With MVS, we obtain for Co3Ag2Cu2 (Cm) (pressure: 15 GPa) a density of states within about 0.2 eV of the Fermi level of 0.700 states/eV per atom, a spin polarisation near the Fermi level of -64.06 % and a largest spin moment on one atom of 1.866 μB. Calculations on Ti8Ge (I4/mmm) (uniaxial strain ∥ [110]: +2%) with PBEsol yield a density of states within about 0.2 eV of the Fermi level of 1.228 states/eV per atom, an energy relative to the unstrained cell of 1.821 meV/atom and a uniaxial stress, positive in tension of 1.737 GPa.